the Σ65 (810)[001] symmetric tilt grain boundary in fcc Cu was studied in PBEsol + Landauer transport (remark: the same calculation in r2SCAN missed its lab check; a lower structure may exist; may depend on the cell's size), where its specific resistance equals 0.0771 fΩ m², its mean electron reflection probability equals 7.96 % and its Landauer conductance per area equals 1.033 ×10¹⁵ S/m².

Within rev-vdW-DF2, Pd_3 cluster on the clean GaN(10-10) surface (adsorption only, no surface reaction) (remark: the same calculation in r2SCAN+rVV10 missed its lab check) is found to have an energy of the heaped or upright form less the flat-lying form of 1.16 eV.

substitutional Ti on Si sites at the (113) twin boundary in C54 TiSi2 (areal solute density 1.4 atoms/nm², lattice parameters ordered a < b < c) was studied in r2SCAN (remark: not checked against measurements), where its segregation energy from the same sort of site in bulk TiSi2 (negative if bound) (most stable site) equals -1.84 eV.

Within r2SCAN, an O atom (bonded to 3 In; 3.33 Å from the defect) at interstitial H (charge +1; as a hydroxyl; nearest metals Ga at 2.3 Å, Ga at 2.3 Å, Zn at 2.5 Å, In at 2.9 Å and In at 3.0 Å) in a-InGaZnO4 (low density, 5.53 g/cc) (remark: such values missed their lab check; a learned potential made the glass; includes a lasting rearrangement of the glass) is found to have a quadrupole coupling C_Q of ¹⁷O of 4.30 MHz and a field-gradient asymmetry η of 0.39.

An In atom (neighbours O at 2.05, 2.07, 2.10, 2.10 and 2.34 Å; nearest metal Ga at 3.12 Å; 5.44 Å from the defect) at an O vacancy (charge +1; the missing O was bonded to 3 In and 1 Zn; nearest metals Zn at 1.9 Å, In at 2.0 Å, In at 2.4 Å, In at 2.7 Å and Zn at 3.5 Å) in amorphous In-Ga-Zn-O (In:Ga:Zn = 2:1:1) was studied in HSE06 on r²SCAN geometries (remark: not checked against measurements; a learned potential made the glass; this method's Ga and In couplings were 30 to 70% too small in two measured radicals; the isotropic part lacks core polarization; this form is never the stable one in HSE06), where its isotropic ¹¹⁵In hyperfine coupling equals 47.2 MHz, its principal ¹¹⁵In hyperfine value (smallest in size) equals 45.4 MHz, its principal ¹¹⁵In hyperfine value (middle in size) equals 45.6 MHz and its principal ¹¹⁵In hyperfine value (largest in size) equals 50.6 MHz.

Within B2GP-PLYP-D3(BJ)//ωB97X-D3(BJ), the gas-phase dissociative electron attachment e⁻ + IrCl2Br → IrClBr + Cl⁻ (remark: not checked against measurements) is found to have a thermochemical threshold energy at 0 K of -0.92 eV.

Within RPBE//r²SCAN+rVV10, the reaction O-MoCl4* + AlEt3 → O-MoEtCl3* + AlEt2Cl (ligand swap with a co-reactant; following O-H* + MoCl5 → O-MoCl4* + HCl; the grafted Mo is bonded to one O of the surface) on hydroxylated α-cristobalite SiO2(101) with 4.9 single silanols per nm² (lateral cell area of 1.63 nm²) (remark: not checked against measurements; no saddle was found; the barrier from the intact adsorbed state is unknown) is found to have an overall barrier (largest rise from any state to a later one, desorption included) of 0.00 eV.

monoclinic (P21/c) Hf0.5Zr0.5O2 with Zn on 3.12% of the cation sites and compensating vacancies on 1.56% of the O sites (clamped to the polar phase's (001) plane at 0% biaxial strain, in its own lowest orientation, one quasi-random Zr16Hf15ZnO63 cell) was studied in r²SCAN+rVV10, where its mean Born effective charge of Zn equals 2.45 e, its mean Born effective charge of Hf equals 5.16 e, its mean Born effective charge of Zr equals 5.23 e and its mean Born effective charge of O equals -2.60 e.

the gas-phase reaction TiF4(SMe2) → TiF4 + Me2S was studied in PBE0-D3(BJ), where its Ti-S distance to the leaving ligand in the reactant equals 2.720 Å, its total Wiberg-Mayer bond order to the leaving ligand equals 0.29, its relaxed force constant of the bond that breaks equals 44 N/m, its Bader charge on the leaving ligand in the reactant equals 0.12 e and its electronic dissociation energy to unrelaxed fragments equals 86 kJ/mol.

An O atom (bonded to 4 In; 3.03 Å from the defect) at an O vacancy holding one H (charge -1; as H on metal; the missing O was bonded to 3 In; nearest metals Ga at 1.6 Å, In at 2.1 Å, In at 2.1 Å, In at 2.2 Å and In at 3.9 Å) in amorphous In-Ga-Zn-O (In:Ga:Zn = 10:1:1) was studied in HSE06 on r²SCAN geometries (remark: such values missed their lab check; a learned potential made the glass; it may ionize in a larger cell; metals trap two of the electrons, and in HSE06 such forms are almost never as stable as charge +1), where its quadrupole coupling C_Q of ¹⁷O equals 2.90 MHz.

MoOCl4 adsorbed on amorphous WO3 with 4.1 OH per nm² (a model of tungsten's native oxide) (1.46 nm² cell) was studied in transition-state theory on rev-vdW-DF2//r²SCAN+rVV10 (remark: not checked against measurements; one patch of a glass that a learned potential made), where its Arrhenius activation energy of molecular desorption (250 °C) equals 0.68 eV, its log10 of the rate constant of molecular desorption in s⁻¹ (150 °C) equals 8.9, its log10 of the rate constant of molecular desorption in s⁻¹ (250 °C) equals 10.5, its log10 of the rate constant of molecular desorption in s⁻¹ (350 °C) equals 11.5 and its log10 of the rate constant of molecular desorption in s⁻¹ (450 °C) equals 12.2.

Within B2GP-PLYP-D3(BJ)//ωB97X-D3(BJ), gaseous Rh(MeCp)(CO) (name: carbonyl(methylcyclopentadienyl)rhodium) (remark: a ground state's spin is unsure) is found to have an electronic energy of the triplet relative to the singlet of 0.33 eV.

The reaction O-H* + MoO2Cl2 → O-MoOCl2(OH)* on hydroxylated ZrO2(-111) in the monoclinic phase, with 4.5 bridging OH/nm² (slab cell with a surface area of 1.33 nm²) was studied in r²SCAN+rVV10, where its H-O distance at the transition state (a bond that the reaction forms) equals 1.16 Å, its Mo-O distance at the transition state (a bond that the reaction forms) equals 2.06 Å, its O-H distance at the transition state (a bond that the reaction breaks) equals 1.29 Å and its lower bound on the transition state's imaginary frequency equals 1312 cm-1.

Br on As's site in zinc-blende AlAs [F-43m] was studied in r2SCAN, where its distance from the Br atom to its nearest neighbour, Al (charge +2) equals 2.72 Å, its displacement of the Br atom from the lattice site (charge +2) equals 0.04 Å, its distance from the Br atom to its nearest neighbour, Al (charge +1) equals 2.64 Å, its displacement of the Br atom from the lattice site (charge +1) equals 0.12 Å, its distance from the Br atom to its nearest neighbour, Al (charge 0) equals 2.64 Å and its displacement of the Br atom from the lattice site (charge 0) equals 0.09 Å.

the gas-phase reaction H2O + Si(O)(OSiH3)2 → Si(OH)2(OSiH3)2 (second reactant: a molecular model of a silanone, which is an Si=O; surface modeled: silica) was studied in CCSD(T)//ωB97X-D3(BJ) (remark: not checked against measurements), where its reaction enthalpy at 298 K equals -297.9 kJ/mol.

Within LDA, untwisted bilayer WS2 with stacking sequence AbA-AbA (stacking notation starts at the bottom, capitals mark anions) (remark: not checked against measurements) is found to have an energy relative to AbA BcB stacking of 63.58 meV per unit cell and an interlayer spacing between the facing atomic planes of 3.674 Å.

Within binary-encounter-Bethe (BEB) theory on Hartree-Fock orbitals with an ωB97M-V threshold, gaseous Ir(dmae)2 (name: bis(2-dimethylaminoethoxo)iridium) (remark: not checked against measurements; its ionization threshold is unsure; Hartree-Fock's electronic state may differ from DFT's) is found to have a peak total electron-impact ionization cross section of 34.8 Å² and an electron energy at the peak of the ionization cross section of 79 eV.

the reaction Mo(PhEt)* + O* → Mo* + cyclo[C(CH2CH3)(O)CHCHCHCHCH]* on Mo(321) (PhEt: ethylbenzene) was studied in r²SCAN+rVV10//rev-vdW-DF2 (remark: this method puts whole depositions too far uphill), where its reaction energy (each species adsorbed separately) equals 1.83 eV.

The reaction N-H* + SiH2(NHtBu)2 → N-SiH2(NHtBu)* + tBuNH2 (first ligand exchange) on β-Si3N4 (0001) surface with NH2 and NH densities of 6.0 and 6.0 nm⁻², respectively (lateral cell area of 1.50 nm²) was studied in rev-vdW-DF2//r²SCAN+rVV10 (remark: r2SCAN+rVV10 missed its lab check on barriers), where its activation barrier (from the adsorbed state) equals 1.40 eV, its transition-state energy (relative to the separated reactants) equals 0.81 eV, its reverse barrier (from the adsorbed products) equals 1.68 eV and its overall barrier (largest rise from any state to a later one, desorption included) equals 1.40 eV.

Within HSE06 (partly with r²SCAN force constants) + T-matrix and Boltzmann transport, As-site Si (Si_{As}) in cubic boron monoarsenide (1×10²⁰ cm⁻³ of defects in the -1 charge state, neglecting phonon-carrier scattering) (remark: the same calculation in r2SCAN missed its lab check on dopants that give free carriers) is found to have a mean phonon-defect scattering rate (1.5 THz) of 0.079 ns⁻¹, a mean phonon-defect scattering rate (2 THz) of 0.24 ns⁻¹, a mean phonon-defect scattering rate (3 THz) of 1.2 ns⁻¹, a mean phonon-defect scattering rate (4 THz) of 4.7 ns⁻¹, a mean phonon-defect scattering rate (6 THz) of 34 ns⁻¹ and a mean phonon-defect scattering rate (8 THz) of 55 ns⁻¹.

Within RPBE on r²SCAN geometries, a missing Ru atom in amorphous Ru50Ti50 (sample mean, one value per site) (remark: not checked against measurements; a learned potential made the glass; sites were chosen for an easy hop of the host's atom) is found to have a barrier for a neighbouring Ru atom to hop in of 0.67 eV.

Within r²SCAN+rVV10, the band of the Si-H stretch of SiH bonded to three Si (one mode per cell) at the reacting site before the step Si-H* + Si(nPr)(OMe)3 → Si-Si(nPr)(OMe)2* + MeOH on (2×1)-reconstructed Si(100) surface with each dimer atom capped by a single H (A_cell = 1.2 nm²) is found to have a harmonic wavenumber of 2156 cm-1, an anharmonic wavenumber (Morse estimate) of 2075 cm-1 and a harmonic wavenumber with D in place of H of 1551 cm-1.

alpha-gold monoselenide (r2SCAN-relaxed structure, b < c < a) was studied in HSE06 (remark: without dispersion, so weakly bound layers or chains may lie too far apart; its Fermi surface is small, so slight doping could change this greatly), where its mean Fermi velocity equals 3.68 ×10⁵ m/s.

fluorine substituting for oxygen in amorphous indium gallium zinc oxide (In:Ga:Zn = 1:1:2) (oxygen site, original nearest neighbors: Zn 1.97 Å, In 2.12 Å, In 2.17 Å, In 2.30 Å) was studied in r2SCAN (remark: a learned potential made the glass; not checked against measurements; one site in one model; includes a lasting rearrangement of the glass), where its transition level below conduction band (+1/-1) equals -0.37 eV.